Computed values

Rb3P6N11 (space group P4_132, cubic) by PBEsol -> shear modulus of elasticity 54 GPa, elastic modulus 126 GPa
Li2ZnSeS (space group P3m1, trigonal) by r²SCAN, of the electrons alone, at long wavelengths -> optical birefringence 0.077, RI 2.264
perovskite LaNiO3 (space group R-3c, rhombohedral) by r2SCAN -> photon-energy span of the hyperbolic band 0.00 eV, CIE 1976 a,b chroma 10, CIE 1976 lightness (L*) 57, color coordinate a* 0.00, CIELAB b* 10, smallest principal plasma frequency ħω_p 3.01 eV
scandium bismuth selenide (Sc8Bi7Se) (space group Fm-3m, cubic) by r2SCAN -> intrinsic resistivity at 300 K 28.0 μΩ cm